DFT results

Pb$_2$CSn (Ama2) by MACE-MPA-0 (machine-learned potential) -> V/N 27.4 Å³ per atom
ordered Ga$_{0.25}$Al$_{0.75}$P$_{0.5}$As$_{0.5}$ (Amm2) by HSE -> lattice parameter along the a axis 3.945 angstrom, unit cell dimension b 7.886 angstrom, unit-cell edge length c 11.15 angstrom, crystallographic density D$_x$ 3.470 g/cm3, average nearest-neighbor distance ⟨d$_{NN}$⟩ 2.401 angstrom, shortest Ga–neighbor distance in the first coordination shell 2.393 angstrom
Ti4MoIr3 (I4/mmm) by r²SCAN (remark: without LO-TO splitting) -> ω$_{max}$(Γ) 350 1/cm
PdNi$_4$Co$_3$ (P2/m) by EAM (force field) -> arithmetic mean of the Voigt and Reuss shear moduli 64.70 GPa, Hill-averaged Young's modulus 172.4 GPa, Voigt-Reuss-Hill Poisson ratio ν$_{VRH}$ 0.333, longitudinal wave speed c$_L$ in a polycrystal 5.269 km s⁻¹, v$_t$ (polycrystal) 2.638 km s⁻¹, Debye temperature from elastic constants 389.6 K
Mn$_2$NbTe$_6$ (C2/m) by HSE -> net magnetization 0.67 μB per atom
Li$_6$PO$_5$I (F-43m), under biaxial strain of +3% in the (001) plane by GGA-PBEsol -> harmonic mean of the directional hole effective masses 2.710 m0, E(ε) − E(0) 6.831 meV atom⁻¹, mean in-plane normal stress in the tension-positive convention 3.138 GPa
AuCuCs$_2$Cl$_2$Br$_4$ (I4/mmm) by HSE -> E$_{form}$ -1.13 eV per atom
Co$_2$Ta (Fd-3m), at 6 GPa by HSE -> computed band-gap energy 0.00 eV
Fe3B (I-42m), -1.5% biaxial strain in the (001) plane by r²SCAN -> DOS within ~0.4 eV of E$_F$ 0.537 states/eV per atom, spin polarization near E$_F$ -27.00 %, max. atomic spin moment m$_s$ 2.373 μ_B
CS$_2$ (P4$_2$/mnm), under biaxial strain of +2.25% in the (001) plane by mBEEF (remark: doubtful) -> harmonic mean of the directional hole effective masses 1.437 m0
Sn3As2Se6 (P-31m) by SOGGA (remark: doubtful: it includes the strain energy of another functional's geometry) -> E$_{form}$ -0.21 eV per atom
V2TaGe6 (C222), on the lattice of Hf2TaGe6 by r²SCAN -> average nearest-neighbor distance ⟨d$_{NN}$⟩ 2.712 angstrom, average nearest-neighbor distance at the 10-coordinate V site 2.834 angstrom
Sn$_2$Ir (Fm-3m), under biaxial strain of +1.5% in the (110) plane by LDA -> DOS within ~0.2 eV of E$_F$ 0.431 states/eV per atom, Fermi-surface average of v$_F$ 7.357 10⁵ m/s, E(ε) − E(0) 4.295 meV atom⁻¹, mean in-plane normal stress in the tension-positive convention 2.230 GPa
Ag$_6$CaGe$_2$ (P4/mmm), ε$_{biax}$ = +2% in the (001) plane, all other strains zero by HSE12s -> DOS within ~0.2 eV of E$_F$ 0.242 states/eV per atom, E(ε) − E(0) 7.016 meV atom⁻¹, mean in-plane normal stress in the tension-positive convention 2.648 GPa
NiPd$_6$Co$_2$ (Fmmm), under biaxial strain of +0.75% in the (001) plane by PBEsol+DMFT -> largest screened d-shell local moment in the paramagnetic phase 1.900 μ_B, largest unscreened (instantaneous) d-shell local moment 2.008 μ_B
ordered Hf$_{0.75}$Zr$_{0.25}$S$_2$ (C2/m) by r2SCAN50 -> computed band-gap energy 4.20 eV
AlCdAsTe (R3m) by MVS -> electron effective mass m* 0.17 m0
CaS$_2$C$_2$O$_6$F$_6$ (R-3), under biaxial strain of +2.4% in the (0001) plane by r2SCAN+D3(BJ) (remark: doubtful: the pseudopotential, basis or grid may have caused an error) -> V/N 15.0 Å³ per atom
ordered Sn$_{0.5}$Ge$_{0.5}$Se$_{0.125}$S$_{0.125}$Te$_{0.75}$ (Pm), under biaxial strain of +1% in the (001) plane by HSE -> computed direct band gap 0.671 eV, E(ε) − E(0) 1.313 meV atom⁻¹, mean in-plane normal stress in the tension-positive convention 0.755 GPa
Al$_3$Mo$_2$ (I4/mmm), at 3 GPa by r²SCAN -> lattice parameter along the a axis 3.302 angstrom, unit-cell edge length c 13.73 angstrom, crystallographic density D$_x$ 6.053 g/cm3, average nearest-neighbor distance ⟨d$_{NN}$⟩ 2.630 angstrom, shortest Mo–neighbor distance in the first coordination shell 2.549 angstrom, first-shell Mo bond distance (max.) 2.895 angstrom
InFeRuTa (F-43m) by AM05 -> V/N 14.8 Å³ per atom
PdRu$_3$Zr$_8$ (P4/mmm) by HSE -> computed band-gap energy 0.00 eV
Al$_6$Rh$_2$PtCo$_2$Ru (Pmm2) by HSEsol -> computed band-gap energy 0.00 eV
CdSn3O4 (I4mm), at 4 GPa by rVV10 -> V/N 16.4 Å³ per atom